DFT results

t-KNbO$_3$(001) (space group P4mm) between TiC(001) electrodes in short circuit, 16 cation planes thick, ending in NbO2 below and KO above, rock-salt TiC strained to fit the film, abrupt single-domain model, at the top electrode; TASK on r2SCAN+rVV10 geometries (remark: the same calculation in r2SCAN+rVV10 missed its lab check; the electrode is strained by up to 8.1%; sensitive to the k-mesh; carriers spilled into the film in r2SCAN+rVV10, so barriers and fields reflect a pinned band edge, not the interface; includes any change in the interface's bonding); ferroelectric modulation of the electron barrier height (polarisation away from minus towards the electrode): 0.89 eV
a shorted capacitor of tetragonal (P4mm) BaTiO3 (001) between Ni-ended NiAl(001) electrodes, 17 cation planes thick, ending in TiO2, CsCl-type NiAl strained to fit the film, abrupt single-domain model; LDA on r2SCAN+rVV10 geometries (remark: the same calculation in r2SCAN+rVV10 missed its lab check; carriers spilled into the film in r2SCAN+rVV10, so barriers and fields reflect a pinned band edge, not the interface; includes any change in the interface's bonding); ferroelectric modulation of the electron barrier height (polarisation away from minus towards the electrode): 0.30 eV
MFM capacitor at V = 0 (film: Pca21 Hf$_{0.5}$Zr$_{0.5}$O$_2$ (001), both electrodes: Mo (111)), 8 cation layers, ordered cation arrangement, mismatch taken up by straining the bcc Mo, abrupt interfaces, no domain walls, P = 0 taken at cubic fluorite; RPBE on r2SCAN+rVV10 geometries (remark: the same calculation in r2SCAN+rVV10 missed its lab check; the electrode is strained by up to 6.3%; an electrode reconstructed; includes any change in the interface's bonding); ferroelectric modulation of the electron barrier height (polarisation away from minus towards the electrode): -0.73 eV
short-circuited TaC(111)/ZrO$_2$(001)/TaC(111) capacitor with a polar Pca2_1 film and Ta-terminated electrodes, 8-cation-layer film, NaCl-type TaC coherently strained to it, single domain, atomically abrupt interfaces, cubic fluorite as the polarization reference; spin-polarized r2SCAN+rVV10 on geometries relaxed without spin (remark: the same calculation in r2SCAN+rVV10 missed its lab check; includes any change in the interface's bonding); ferroelectric modulation of the electron barrier height (polarisation away from minus towards the electrode): -0.60 eV
a shorted capacitor of tetragonal (P4mm) PbTiO3 (001) between Pt(001) electrodes, 17 cation planes thick, ending in TiO2, fcc Pt strained to fit the film, abrupt single-domain model, with Hf in place of all the outermost cations at its top interface, at the bottom electrode; PBEsol on r2SCAN+rVV10 geometries (remark: the same calculation in r2SCAN+rVV10 missed its lab check; a band edge may be pinned at the Fermi level; includes any change in the interface's bonding); ferroelectric modulation of the electron barrier height (polarisation away from minus towards the electrode): 0.55 eV
short-circuited SrRuO$_3$/PbTiO$_3$/SrRuO$_3$ (001) capacitor with a tetragonal P4mm film and RuO$_2$-terminated electrodes, 17 cation planes thick, ending in PbO, cubic perovskite SrRuO3 strained to fit the film, abrupt single-domain model, with Ba in place of all the outermost cations at its top interface, at the bottom electrode; LDA on r2SCAN+rVV10 geometries (remark: the same calculation in r2SCAN+rVV10 missed its lab check; carriers spilled into the film in r2SCAN+rVV10, so barriers and fields reflect a pinned band edge, not the interface; sensitive to spin; a band edge is near the Fermi level in r2SCAN+rVV10, so carriers may spill into the film; includes any change in the interface's bonding); ferroelectric modulation of the electron barrier height (polarisation away from minus towards the electrode): 0.92 eV
a shorted capacitor of wurtzite AlN (0001) between Hf(0001) electrodes, 8 cation planes thick, hcp Hf strained to fit the film, single domain; PBEsol on r2SCAN+rVV10 geometries (remark: the same calculation in r2SCAN+rVV10 missed its lab check; an interface reacted; includes any change in the interface's bonding); ferroelectric modulation of the electron barrier height (polarisation away from minus towards the electrode): -0.40 eV
MFM capacitor of tetragonal (P4mm) PbTiO$_3$ (001) with its Ir-terminated IrAl(001) top and bottom electrodes shorted, 17 cation layers, TiO$_2$-terminated, CsCl-type IrAl strained to match the film, abrupt interfaces, single domain; r2SCAN+rVV10 (remark: this method missed its lab check; the electrode is strained by up to 8.3%; carriers spilled into the film in r2SCAN+rVV10, so barriers and fields reflect a pinned band edge, not the interface; includes any change in the interface's bonding); ferroelectric modulation of the electron barrier height (polarisation away from minus towards the electrode): 0.94 eV; Φ$_n$(P away from electrode) − Φ$_n$(P toward electrode), scaled to a thick film: 1.11 eV; effective screening length λ: 0.054 Å
MFM capacitor of tetragonal (P4mm) BaTiO$_3$ (001) with its Rh-terminated RhAl(001) top and bottom electrodes shorted, 17 cation layers, TiO$_2$-terminated, CsCl-type RhAl strained to match the film, abrupt interfaces, single domain; LDA on r2SCAN+rVV10 geometries (remark: the same calculation in r2SCAN+rVV10 missed its lab check; the electrode is strained by up to 5.7%; carriers spilled into the film in r2SCAN+rVV10, so barriers and fields reflect a pinned band edge, not the interface; includes any change in the interface's bonding); ferroelectric modulation of the electron barrier height (polarisation away from minus towards the electrode): 0.42 eV
short-circuited SrRuO$_3$/BaTiO$_3$/SrRuO$_3$ (001) capacitor with a tetragonal P4mm film and RuO$_2$-terminated electrodes, abrupt interfaces, cubic-phase perovskite SrRuO$_3$ strained to match a single-domain, BaO-terminated film of 21 cation planes; spin-polarized r2SCAN+rVV10 on geometries relaxed without spin (remark: the same calculation in r2SCAN+rVV10 missed its lab check; sensitive to spin; a band edge is near the Fermi level in r2SCAN+rVV10, so carriers may spill into the film; includes any change in the interface's bonding); ferroelectric modulation of the electron barrier height (polarisation away from minus towards the electrode): 0.79 eV
a shorted capacitor of polar (Pca21) HfO2 (111) between V-ended VN(111) electrodes, 6 cation planes thick, rock-salt VN strained to fit the film, abrupt single-domain model, polarization counted from cubic fluorite; PBEsol with a finer k-mesh on r2SCAN+rVV10 geometries (remark: the same calculation in r2SCAN+rVV10 missed its lab check; the electrode is strained by up to 7.3%; an electrode reconstructed; includes any change in the interface's bonding); ferroelectric modulation of the electron barrier height (polarisation away from minus towards the electrode): -0.15 eV
w-AlN(0001) capacitor (Pd(111) electrodes, shorted, V = 0), 8 cation layers thick, fcc Pd strained to match the film, abrupt interfaces, single domain; PBEsol on r2SCAN+rVV10 geometries (remark: the same calculation in r2SCAN+rVV10 missed its lab check; includes any change in the interface's bonding); ferroelectric modulation of the electron barrier height (polarisation away from minus towards the electrode): 0.36 eV
w-Al$_{0.67}$Sc$_{0.33}$N(0001) capacitor (Ta(111) electrodes, shorted, V = 0), 8 cation planes thick, ordered alloy with zigzag chains of the rarer cation, bcc Ta strained to fit the film, single domain; PBEsol with a finer k-mesh on r2SCAN+rVV10 geometries (remark: the same calculation in r2SCAN+rVV10 missed its lab check; the electrode is strained by up to 5.3%; an electrode reconstructed; an interface reacted; includes any change in the interface's bonding); ferroelectric modulation of the electron barrier height (polarisation away from minus towards the electrode): 0.43 eV
MFM capacitor at V = 0 (film: Pca21 Hf$_{0.5}$Zr$_{0.5}$O$_2$ (001), both electrodes: W (110)), 8 cation planes thick, ordered alloy, bcc W strained to fit the film, abrupt single-domain model, polarization counted from cubic fluorite, with Al in place of all the outermost cations and 1/2 O removed for each outermost cation at its top interface, at the top electrode; LDA on r2SCAN+rVV10 geometries (remark: the same calculation in r2SCAN+rVV10 missed its lab check; includes any change in the interface's bonding); ferroelectric modulation of the electron barrier height (polarisation away from minus towards the electrode): 0.85 eV
short-circuited Ag(001)/BaTiO$_3$(001)/Ag(001) capacitor with a tetragonal P4mm film, 17 cation planes thick, ending in BaO, fcc Ag strained to fit the film, abrupt single-domain model; RPBE on r2SCAN+rVV10 geometries (remark: the same calculation in r2SCAN+rVV10 missed its lab check; sensitive to the k-mesh; includes any change in the interface's bonding); ferroelectric modulation of the electron barrier height (polarisation away from minus towards the electrode): 0.75 eV
w-AlN(0001) capacitor (Mo(110) electrodes, shorted, V = 0), MFM stack with abrupt interfaces, single-domain FE of 10 cation layers, BCC molybdenum strained to the FE lattice; PBEsol with a finer k-mesh on r2SCAN+rVV10 geometries (remark: the same calculation in r2SCAN+rVV10 missed its lab check; includes any change in the interface's bonding); ferroelectric modulation of the electron barrier height (polarisation away from minus towards the electrode): -0.55 eV
shorted parallel-plate capacitor made of (0001)-oriented WZ Al$_{0.75}$Y$_{0.25}$N and (111)-oriented, silicon-terminated NiSi$_2$ electrodes, 8 cation planes thick, ordered alloy with zigzag chains of the rarer cation, fluorite-type NiSi2 strained to fit the film, abrupt single-domain model; PBEsol with a finer k-mesh on r2SCAN+rVV10 geometries (remark: the same calculation in r2SCAN+rVV10 missed its lab check; includes any change in the interface's bonding); ferroelectric modulation of the electron barrier height (polarisation away from minus towards the electrode): 0.30 eV
a shorted capacitor of polar (Pca21) HfO2 (111) between N-ended WN(0001) electrodes, 6 cation planes thick, NiAs-type WN strained to fit the film, abrupt single-domain model, polarization counted from cubic fluorite; r2SCAN+rVV10 (remark: this method missed its lab check; the electrode is strained by up to 5.0%; an electrode reconstructed; includes any change in the interface's bonding); ferroelectric modulation of the electron barrier height (polarisation away from minus towards the electrode): -0.86 eV; Φ$_n$(P away from electrode) − Φ$_n$(P toward electrode), scaled to a thick film: -0.66 eV; effective screening length λ: -0.092 Å
ferroelectric orthorhombic (Pca2_1) HfO$_2$(111) sandwiched between short-circuited Pt(111) electrodes, monodomain ferroelectric 6 cation layers thick, fcc Pt strained to be commensurate with it, sharp interfaces, zero of polarization at cubic fluorite; PBEsol with a finer k-mesh on r2SCAN+rVV10 geometries (remark: the same calculation in r2SCAN+rVV10 missed its lab check; an electrode reconstructed; includes any change in the interface's bonding); ferroelectric modulation of the electron barrier height (polarisation away from minus towards the electrode): -0.12 eV
w-ZnO(0001) capacitor (Au(111) electrodes, shorted, V = 0), 8 cation layers thick, fcc Au strained to match the film, abrupt interfaces, single domain; PBEsol with a finer k-mesh on r2SCAN+rVV10 geometries (remark: the same calculation in r2SCAN+rVV10 missed its lab check; an electrode reconstructed; carriers spilled into the film in r2SCAN+rVV10, so barriers and fields reflect a pinned band edge, not the interface; includes any change in the interface's bonding); ferroelectric modulation of the electron barrier height (polarisation away from minus towards the electrode): 0.44 eV
a shorted capacitor of wurtzite GaN (0001) between Au(111) electrodes, 8 cation planes thick, fcc Au strained to fit the film, abrupt single-domain model; PBEsol on r2SCAN+rVV10 geometries (remark: the same calculation in r2SCAN+rVV10 missed its lab check; includes any change in the interface's bonding); ferroelectric modulation of the electron barrier height (polarisation away from minus towards the electrode): 0.72 eV
a shorted capacitor of wurtzite AlN (0001) between Hf-ended HfN(111) electrodes, 8 cation planes thick, rock-salt HfN strained to fit the film, abrupt single-domain model; RPBE on r2SCAN+rVV10 geometries (remark: the same calculation in r2SCAN+rVV10 missed its lab check; includes any change in the interface's bonding); ferroelectric modulation of the electron barrier height (polarisation away from minus towards the electrode): -1.56 eV
w-Al$_{0.67}$Sc$_{0.33}$N(0001) capacitor (Ir(110) electrodes, shorted, V = 0), 8 cation layers, ordered zigzag chains of the minority cation, mismatch taken up by straining the fcc Ir, abrupt interfaces, no domain walls; PBEsol with a finer k-mesh on r2SCAN+rVV10 geometries (remark: the same calculation in r2SCAN+rVV10 missed its lab check; includes any change in the interface's bonding); ferroelectric modulation of the electron barrier height (polarisation away from minus towards the electrode): 0.57 eV
short-circuited SrNbO$_3$/KNbO$_3$/SrNbO$_3$ (001) capacitor with a tetragonal P4mm film and SrO-terminated electrodes, abrupt interfaces, cubic-phase perovskite SrNbO$_3$ strained to match a single-domain, NbO$_2$-terminated film of 17 cation planes; r2SCAN+rVV10 (remark: this method missed its lab check; sensitive to the k-mesh; carriers spilled into the film in r2SCAN+rVV10, so barriers and fields reflect a pinned band edge, not the interface; rough, as the potential in the film isn't linear; includes any change in the interface's bonding); ferroelectric modulation of the electron barrier height (polarisation away from minus towards the electrode): -0.10 eV; Φ$_n$(P away from electrode) − Φ$_n$(P toward electrode), scaled to a thick film: -0.31 eV; effective screening length λ: -0.036 Å
a shorted capacitor of polar (Pca21) ZrO2 (001) between LaO-ended LaNiO3(001) electrodes, 8 cation planes thick, cubic perovskite LaNiO3 strained to fit the film, abrupt single-domain model, polarization counted from cubic fluorite; RPBE on r2SCAN+rVV10 geometries (remark: the same calculation in r2SCAN+rVV10 missed its lab check; the electrode is strained by up to 5.7%; an electrode reconstructed; includes any change in the interface's bonding); ferroelectric modulation of the electron barrier height (polarisation away from minus towards the electrode): 0.28 eV
thin-film AlN(0001) capacitor (wurtzite phase, RuO$_2$-terminated SrRuO$_3$(001) electrodes, short-circuited), 8 cation planes thick, cubic perovskite SrRuO3 strained to fit the film, single domain; PBEsol on r2SCAN+rVV10 geometries (remark: the same calculation in r2SCAN+rVV10 missed its lab check; an electrode reconstructed; an interface reacted; sensitive to spin; includes any change in the interface's bonding); ferroelectric modulation of the electron barrier height (polarisation away from minus towards the electrode): 0.75 eV
a shorted capacitor of wurtzite Al0.75Y0.25N (0001) between Si-ended CoSi2(111) electrodes, 8 cation planes thick, ordered alloy with zigzag chains of the rarer cation, fluorite-type CoSi2 strained to fit the film, abrupt single-domain model; RPBE on r2SCAN+rVV10 geometries (remark: the same calculation in r2SCAN+rVV10 missed its lab check; an electrode reconstructed; includes any change in the interface's bonding); ferroelectric modulation of the electron barrier height (polarisation away from minus towards the electrode): -0.54 eV
wurtzite GaN(0001) capacitor with B-terminated ZrB$_2$(0001) electrodes under short-circuit boundary conditions, t$_{FE}$ = 8 cation layers, ZrB$_2$ (AlB$_2$ type) strained to match the FE, single domain, abrupt metal/FE interfaces; RPBE on r2SCAN+rVV10 geometries (remark: the same calculation in r2SCAN+rVV10 missed its lab check; sensitive to the k-mesh; a band edge is near the Fermi level in r2SCAN+rVV10, so carriers may spill into the film; includes any change in the interface's bonding); ferroelectric modulation of the electron barrier height (polarisation away from minus towards the electrode): -1.25 eV
short-circuited V(001)/PbTiO$_3$(001)/V(001) capacitor with a tetragonal P4mm film, 16 cation planes thick, ending in TiO2 below and PbO above, bcc V strained to fit the film, abrupt single-domain model, at the bottom electrode; LDA on r2SCAN+rVV10 geometries (remark: the same calculation in r2SCAN+rVV10 missed its lab check; the electrode is strained by up to 7.9%; carriers spilled into the film in r2SCAN+rVV10, so barriers and fields reflect a pinned band edge, not the interface; sensitive to the k-mesh; includes any change in the interface's bonding); ferroelectric modulation of the electron barrier height (polarisation away from minus towards the electrode): 0.26 eV
short-circuited Rh(001)/PbTiO$_3$(001)/Rh(001) capacitor with a tetragonal P4mm film, 17 cation planes thick, ending in TiO2, fcc Rh strained to fit the film, abrupt single-domain model; TASK on r2SCAN+rVV10 geometries (remark: the same calculation in r2SCAN+rVV10 missed its lab check; carriers spilled into the film in r2SCAN+rVV10, so barriers and fields reflect a pinned band edge, not the interface; includes any change in the interface's bonding); ferroelectric modulation of the electron barrier height (polarisation away from minus towards the electrode): 1.22 eV
MFM capacitor at V = 0 (film: Pca21 Hf$_{0.5}$Zr$_{0.5}$O$_2$ (111), both electrodes: Ru (0001)), 6 cation planes thick, ordered alloy, hcp Ru strained to fit the film, abrupt single-domain model, polarization counted from cubic fluorite, with 1/2 O removed for each outermost cation at its top interface, at the bottom electrode; PBEsol with a finer k-mesh on r2SCAN+rVV10 geometries (remark: the same calculation in r2SCAN+rVV10 missed its lab check; includes any change in the interface's bonding); ferroelectric modulation of the electron barrier height (polarisation away from minus towards the electrode): -0.23 eV
short-circuited SrVO$_3$/BaTiO$_3$/SrVO$_3$ (001) capacitor with a tetragonal P4mm film and VO$_2$-terminated electrodes, abrupt interfaces, cubic-phase perovskite SrVO$_3$ strained to match a single-domain, BaO-terminated film of 17 cation planes; spin-polarized r2SCAN+rVV10 on geometries relaxed without spin (remark: the same calculation in r2SCAN+rVV10 missed its lab check; carriers spilled into the film in r2SCAN+rVV10, so barriers and fields reflect a pinned band edge, not the interface; includes any change in the interface's bonding); ferroelectric modulation of the electron barrier height (polarisation away from minus towards the electrode): 0.75 eV